{"compound": "β-Si3N4", "system": "B_Si-C_Si associate, lowest-energy structure taken separately for each charge", "method": "HSE06", "remark": "the pair may not be bound; its two charges lie on unlike sites or axes; not checked against measurements", "transition level above valence band (0/-1) [eV]": 1.38, "pressure coefficient of the transition level's height above the valence band (0/-1) [meV/GPa]": -41, "pressure coefficient of the transition level's depth below the conduction band (0/-1) [meV/GPa]": 55}
{"compound": "As_S point defect in suspended monolayer 2H-MoS2", "method": "HSE06", "remark": "such values missed their lab check", "transition level above valence band (+1/0) [eV]": -0.20, "transition level below conduction band (+1/0) [eV]": 2.42, "transition level relative to the vacuum level (+1/0) [eV]": -6.58, "transition level above valence band (0/-1) [eV]": 0.67, "transition level below conduction band (0/-1) [eV]": 1.55, "transition level relative to the vacuum level (0/-1) [eV]": -5.71}
{"compound": "bixbyite In2O3", "space_group": "Ia-3, cubic", "system": "Cu_In, 6-coordinate In site, mean In–O bond length 2.19 Å, spin-only moments 2 μB (charge 0) and 1 μB (charge -1), charge 0 in a higher-lying local minimum", "method": "r2SCAN", "remark": "this method missed its lab check", "transition level above valence band (0/-1) [eV]": 1.36, "transition level below conduction band (0/-1) [eV]": 0.31}
{"compound": "cubic Y2O3", "space_group": "Ia-3, cubic", "system": "Ti_Y, 8a site, CN = 6 (O), d_avg = 2.28 Å", "method": "HSE06", "remark": "less sure for a partly filled d or f shell; the carriers may be the host's own; a charge may not be stable; the host's gap may be too narrow; this method missed its lab check", "transition level above valence band (0/-1) [eV]": 5.24, "transition level below conduction band (0/-1) [eV]": 0.42}